Simulation summary

We ran HSEsol on KCaTa₂O₆ [No. 65] and found that its calculated band gap is 0.00 eV.
When Ba₃ZrTi₂O₉ [No. 164] is calculated with DD-RSH-CAM, the calculated band gap is 4.56 eV.
When K₂Mg₂SbBi [No. 51] is calculated with rSCAN, the calculated band gap is 1.30 eV.
We ran TM on C₄H₅N₃O₅ [No. 2] and found that its calculated band gap is 2.70 eV.
When ZrSi₃S₈ [No. 12] is calculated with HISS, the calculated band gap is 1.45 eV.
We ran DFT-PBEsol on NaMnBi [No. 129] and found that its calculated band gap is 0.56 eV.
When Ru₂Co₃Si₁₀ [No. 166] (under 10 GPa) is calculated with DFT (r2SCAN), the calculated band gap is 0.00 eV.
We ran AM05 on ZrTi₂PtSi₄ [No. 6] ((001) in-plane biaxial strain of +0.8%) and found that its calculated band gap is 0.00 eV.
When ZrTa3 [Fm-3m] is calculated with sX-LDA, the calculated band gap is 0.00 eV.
We ran PBE0 on KNaCdSnS₄ [No. 5] (remark: doubtful: the cells may differ in a second way, such as a distortion that only some of them made, so their differences needn't come from the stated change) and found that its calculated band gap is 2.90 eV.
When LaYNi₂Ge₄ [No. 38] is calculated with DFT (r2SCAN), the calculated band gap is 0.00 eV.
When TlGeTe₃ [No. 11] (under 1.5 GPa) is calculated with DFT (LDA), the calculated band gap is 0.00 eV.
We ran hybrid DFT (HSE06) on CoRuHf₃Si₄ [No. 8] and found that its calculated band gap is 0.00 eV.
We ran r2SCAN-L on SrTaO₃ [No. 140] and found that its calculated band gap is 0.00 eV.
We ran r2SCAN+D3(BJ) on POI₃ [No. 31] and found that its calculated band gap is 2.26 eV.
We ran DFT (LDA) on Ta₂Al [No. 139] and found that its calculated band gap is 0.00 eV. In experiments on Ta2Al (P42/mnm), the band gap is 0 eV (metallic, no gap).
When RuNi₂Al₃ [No. 164] ((112̄0) in-plane biaxial strain of +0.75%) is calculated with DFT-PBEsol, the calculated band gap is 0.00 eV.
When ordered CrSb₀.₂₅P₁.₇₅ [No. 1] (under 20 GPa) is calculated with DFT-PBEsol, the calculated band gap is 0.00 eV.
We ran EV93 on BaCaHgP₂ [No. 1] (ordered P1 structure with 64% unlike-atom pairs) and found that its calculated band gap is 0.82 eV.
We ran DFT-PBEsol on SrNi2Ga2 [P4/nmm] and found that its calculated band gap is 0.00 eV.
When MgHg3Se2Te2 [P3m1] is calculated with TASK, the calculated band gap is 0.19 eV.
We ran rev-vdW-DF2 on TiS2 [C2/m] and found that its calculated band gap is 0.32 eV. Measurements on TiS2 (CdI2 type, P-3m1) find a band gap of 0.3 eV (single crystal).
We ran hybrid DFT (HSE06) on RbCuC₂ [No. 123] and found that its calculated band gap is 3.17 eV.
When TiCuGa₂ [No. 63] is calculated with hybrid DFT (HSE06), the calculated band gap is 0.00 eV.
We ran DFT (r2SCAN) on RuPtAl2 [Cmcm] and found that its calculated band gap is 0.00 eV.
When C₂₂H₁₂Se₄ [No. 2] (with the lattice vectors of C₂₂H₁₂S₄) is calculated with PBEsol+D3(BJ), the calculated band gap is 1.31 eV.
We ran N12-SX on InGa₂BSb₄ [No. 115] and found that its calculated band gap is 0.33 eV.
When C5H6N2O5 [P-1] (-2.4% biaxial strain in the (001) plane) is calculated with r2SCAN+D3(BJ), the calculated band gap is 2.72 eV.
We ran hybrid DFT (HSE06) on HfMo2VN4 [Cm] and found that its calculated band gap is 0.00 eV.
When CaReSb2 [P4/nmm] is calculated with DFT-PBEsol, the calculated band gap is 0.00 eV.
When Rb2KIn3Sb2 [R-3m] is calculated with hybrid DFT (HSE06), the calculated band gap is 0.00 eV.
We ran r2SCAN+D3(BJ) on TaNbSe [No. 99] (with the lattice vectors of TaNbS) and found that its calculated band gap is 0.00 eV.